DFT results

At the HSE06 on r2SCAN geometries level, an In atom (neighbours O at 2.10, 2.11, 2.28 and 2.29 Å; nearest metal Ga at 3.21 Å; 2.12 Å from the defect) with the most spin in its sphere at an O vacancy (charge +1; the missing O was bonded to 4 In; nearest metals In at 2.1 Å, In at 2.2 Å, In at 2.6 Å, In at 2.6 Å and In at 3.7 Å) in amorphous In-Ga-Zn-O (In:Ga:Zn = 3:1:1) (remark: not checked against measurements; a learned potential made the glass; it may ionize in a larger cell; this method's Ga and In couplings were 30 to 70% too small in two measured radicals; the isotropic part lacks core polarization; this form is never the stable one in HSE06) shows an isotropic hyperfine constant A_iso of ¹¹⁵In of 2447 MHz, a ¹¹⁵In hyperfine coupling tensor principal component (smallest in magnitude) of 2391 MHz, a principal hyperfine parameter Aii of ¹¹⁵In (second largest in magnitude) of 2396 MHz and a principal hyperfine parameter Aii of ¹¹⁵In (largest in magnitude) of 2552 MHz.

According to LAK on r2SCAN geometries, an In atom (neighbours O at 2.09, 2.11, 2.13, 2.15 and 2.25 Å; nearest metal Ga at 2.97 Å; 2.03 Å from the defect) at an O vacancy (charge +1; the missing O was bonded to 2 In and 1 Ga; nearest metals Ga at 1.8 Å, In at 2.0 Å, In at 2.5 Å, Ga at 3.5 Å and In at 3.5 Å) in a-InGaZnO₄ model prepared by cooling at 270 K/ps (remark: not checked against measurements; a learned potential made the glass; the isotropic part lacks core polarization; this form is never the stable one in HSE06) has an isotropic hyperfine constant A_iso of ¹¹⁵In of 311 MHz, a ¹¹⁵In hyperfine coupling tensor principal component (smallest in magnitude) of 287 MHz, a principal hyperfine parameter Aii of ¹¹⁵In (second largest in magnitude) of 289 MHz and a principal hyperfine parameter Aii of ¹¹⁵In (largest in magnitude) of 358 MHz.

According to DFT-r2SCAN, an In atom (neighbours O at 2.09, 2.11, 2.13 and 2.36 Å; nearest metal Ga at 3.09 Å; 1.88 Å from the defect) at an O vacancy (charge +1; the missing O was bonded to 1 In and 2 Ga; nearest metals Ga at 1.8 Å, In at 1.9 Å, Ga at 2.8 Å, Ga at 3.2 Å and Ga at 3.6 Å) in amorphous In-Ga-Zn oxide (In:Ga:Zn = 2:3:1) (remark: not checked against measurements; a learned potential made the glass; this method's Ga and In couplings were 30 to 70% too small in two measured radicals; the isotropic part lacks core polarization; this form is never the stable one in HSE06) has an isotropic hyperfine constant A_iso of ¹¹⁵In of 1919 MHz, a ¹¹⁵In hyperfine coupling tensor principal component (smallest in magnitude) of 1854 MHz, a principal hyperfine parameter Aii of ¹¹⁵In (second largest in magnitude) of 1858 MHz and a principal hyperfine parameter Aii of ¹¹⁵In (largest in magnitude) of 2046 MHz.

According to LAK on r2SCAN geometries, an In atom (neighbours O at 2.07, 2.14, 2.17 and 2.33 Å; nearest metal Zn at 3.01 Å; 2.53 Å from the defect) at an O vacancy (charge +1; the missing O was bonded to 1 In and 3 Zn; nearest metals Zn at 1.9 Å, Zn at 2.5 Å, In at 2.5 Å, Zn at 2.7 Å and Zn at 3.0 Å) in amorphous InZnO_x (In/Zn = 1/2) (remark: not checked against measurements; a learned potential made the glass; the isotropic part lacks core polarization; this form is never the stable one in HSE06) has an isotropic hyperfine constant A_iso of ¹¹⁵In of 1696 MHz, a ¹¹⁵In hyperfine coupling tensor principal component (smallest in magnitude) of 1633 MHz, a principal hyperfine parameter Aii of ¹¹⁵In (second largest in magnitude) of 1636 MHz and a principal hyperfine parameter Aii of ¹¹⁵In (largest in magnitude) of 1819 MHz.

According to HSE06 on r2SCAN geometries, an In atom (neighbours O at 2.04, 2.07, 2.30 and 2.43 Å; nearest metal Zn at 2.80 Å; 1.98 Å from the defect) with the most spin in its sphere at an O vacancy (charge +1; the missing O was bonded to 1 In and 2 Zn; nearest metals Zn at 1.8 Å, In at 2.0 Å, Zn at 2.3 Å, Zn at 3.4 Å and Zn at 3.5 Å) in amorphous InZnO_x (In/Zn = 1/1) (remark: not checked against measurements; a learned potential made the glass; this method's Ga and In couplings were 30 to 70% too small in two measured radicals; the isotropic part lacks core polarization; this form is never the stable one in HSE06) has an isotropic hyperfine constant A_iso of ¹¹⁵In of 3464 MHz, a ¹¹⁵In hyperfine coupling tensor principal component (smallest in magnitude) of 3362 MHz, a principal hyperfine parameter Aii of ¹¹⁵In (second largest in magnitude) of 3368 MHz and a principal hyperfine parameter Aii of ¹¹⁵In (largest in magnitude) of 3662 MHz.

At the LAK on r2SCAN geometries level, an In atom (neighbours O at 2.09, 2.10, 2.12, 2.16 and 2.20 Å; nearest metal Zn at 3.01 Å; 4.8 Å from the defect) at an O vacancy (charge +1; the missing O was bonded to 2 Ga and 1 Zn; nearest metals Ga at 1.6 Å, Ga at 1.9 Å, Zn at 2.1 Å, Zn at 3.0 Å and In at 3.2 Å) in amorphous In-Ga-Zn-O (In:Ga:Zn = 2:1:2) (remark: not checked against measurements; a learned potential made the glass; the isotropic part lacks core polarization; this form is never the stable one in HSE06) shows an isotropic hyperfine constant A_iso of ¹¹⁵In of 50.8 MHz, a ¹¹⁵In hyperfine coupling tensor principal component (smallest in magnitude) of 47.5 MHz, a principal hyperfine parameter Aii of ¹¹⁵In (second largest in magnitude) of 48.0 MHz and a principal hyperfine parameter Aii of ¹¹⁵In (largest in magnitude) of 56.8 MHz.

According to HSE06 on r2SCAN geometries, an In atom (neighbours O at 2.04, 2.13, 2.14 and 2.15 Å; nearest metal Ga at 2.90 Å; 1.95 Å from the defect) at an O vacancy (charge +1; the missing O was bonded to 1 In, 1 Ga and 1 Zn; nearest metals Ga at 1.7 Å, In at 2.0 Å, Zn at 2.3 Å, In at 3.2 Å and Zn at 3.4 Å) in amorphous In-Ga-Zn-O (In:Ga:Zn = 4:2:3) (remark: not checked against measurements; a learned potential made the glass; this method's Ga and In couplings were 30 to 70% too small in two measured radicals; the isotropic part lacks core polarization; this form is never the stable one in HSE06) has an isotropic hyperfine constant A_iso of ¹¹⁵In of 762 MHz, a ¹¹⁵In hyperfine coupling tensor principal component (smallest in magnitude) of 709 MHz, a principal hyperfine parameter Aii of ¹¹⁵In (second largest in magnitude) of 710 MHz and a principal hyperfine parameter Aii of ¹¹⁵In (largest in magnitude) of 868 MHz.

At the HSE06 on r2SCAN geometries level, an In atom (neighbours O at 2.13, 2.16, 2.20, 2.21, 2.23 and 2.36 Å; nearest metal Ga at 3.16 Å; 2.63 Å from the defect) at interstitial H (charge 0; as H on metal; nearest metals Ga at 1.9 Å, In at 2.4 Å, In at 2.5 Å, In at 2.6 Å and Ga at 2.9 Å) in amorphous In-Ga-Zn-O (In:Ga:Zn = 3:2:1) (remark: a learned potential made the glass; this method's Ga and In couplings were 30 to 70% too small in two measured radicals; the isotropic part lacks core polarization; this form is never the stable one in HSE06) shows an isotropic hyperfine constant A_iso of ¹¹⁵In of -48.9 MHz, a ¹¹⁵In hyperfine coupling tensor principal component (smallest in magnitude) of -46.7 MHz, a principal hyperfine parameter Aii of ¹¹⁵In (second largest in magnitude) of -48.4 MHz and a principal hyperfine parameter Aii of ¹¹⁵In (largest in magnitude) of -51.7 MHz.

At the HSE06 on r2SCAN geometries level, an In atom (neighbours O at 2.05, 2.11, 2.15, 2.23, 2.30 and 2.62 Å; nearest metal Ga at 3.18 Å; 4.9 Å from the defect) at an O vacancy (charge +1; the missing O was bonded to 3 In and 1 Zn; nearest metals In at 2.2 Å, In at 2.3 Å, Zn at 2.6 Å, In at 2.6 Å and Ga at 3.3 Å) in amorphous In-Ga-Zn-O (In:Ga:Zn = 4:1:1) (remark: not checked against measurements; a learned potential made the glass; it may ionize in a larger cell; this method's Ga and In couplings were 30 to 70% too small in two measured radicals; the isotropic part lacks core polarization; this form is never the stable one in HSE06) shows an isotropic hyperfine constant A_iso of ¹¹⁵In of 111 MHz, a ¹¹⁵In hyperfine coupling tensor principal component (smallest in magnitude) of 110 MHz, a principal hyperfine parameter Aii of ¹¹⁵In (second largest in magnitude) of 110 MHz and a principal hyperfine parameter Aii of ¹¹⁵In (largest in magnitude) of 113 MHz.

According to DFT-r2SCAN, an In atom (neighbours O at 2.14, 2.14, 2.16, 2.25 and 2.31 Å; nearest metal In at 3.29 Å; 4.64 Å from the defect) at an O vacancy (charge +1; the missing O was bonded to 1 In, 1 Ga and 2 Zn; nearest metals Ga at 1.6 Å, In at 2.1 Å, Zn at 2.2 Å, Zn at 2.9 Å and Zn at 2.9 Å) in amorphous In-Ga-Zn-O (In:Ga:Zn = 5:1:6) (remark: not checked against measurements; a learned potential made the glass; it may ionize in a larger cell; this method's Ga and In couplings were 30 to 70% too small in two measured radicals; the isotropic part lacks core polarization; this form is never the stable one in HSE06) has an isotropic hyperfine constant A_iso of ¹¹⁵In of 47.5 MHz, a ¹¹⁵In hyperfine coupling tensor principal component (smallest in magnitude) of 46.4 MHz, a principal hyperfine parameter Aii of ¹¹⁵In (second largest in magnitude) of 46.8 MHz and a principal hyperfine parameter Aii of ¹¹⁵In (largest in magnitude) of 49.3 MHz.

At the LAK on r2SCAN geometries level, an In atom (neighbours O at 2.09, 2.17, 2.17, 2.19 and 2.26 Å; nearest metal Ga at 3.04 Å; 2.43 Å from the defect) at an O vacancy (charge +1; the missing O was bonded to 2 In and 1 Ga; nearest metals Ga at 1.9 Å, In at 2.1 Å, In at 2.4 Å, Ga at 3.0 Å and Ga at 3.4 Å) in amorphous InGaO_x (In/Ga = 1/2) (remark: not checked against measurements; a learned potential made the glass; the isotropic part lacks core polarization; this form is never the stable one in HSE06) shows an isotropic hyperfine constant A_iso of ¹¹⁵In of 29.3 MHz, a ¹¹⁵In hyperfine coupling tensor principal component (smallest in magnitude) of 27.0 MHz, a principal hyperfine parameter Aii of ¹¹⁵In (second largest in magnitude) of 28.7 MHz and a principal hyperfine parameter Aii of ¹¹⁵In (largest in magnitude) of 32.0 MHz.

According to LAK on r2SCAN geometries, an In atom (neighbours O at 2.06, 2.09, 2.15, 2.22 and 2.57 Å; nearest metal Ga at 3.23 Å; 4.42 Å from the defect) at an O vacancy (charge +1; the missing O was bonded to 3 In and 1 Zn; nearest metals In at 2.0 Å, Zn at 2.1 Å, In at 2.3 Å, In at 2.3 Å and In at 3.7 Å) in amorphous In-Ga-Zn-O (In:Ga:Zn = 2:1:1) (remark: not checked against measurements; a learned potential made the glass; it may ionize in a larger cell; the isotropic part lacks core polarization; this form is never the stable one in HSE06) has an isotropic hyperfine constant A_iso of ¹¹⁵In of 293 MHz, a ¹¹⁵In hyperfine coupling tensor principal component (smallest in magnitude) of 287 MHz, a principal hyperfine parameter Aii of ¹¹⁵In (second largest in magnitude) of 287 MHz and a principal hyperfine parameter Aii of ¹¹⁵In (largest in magnitude) of 305 MHz.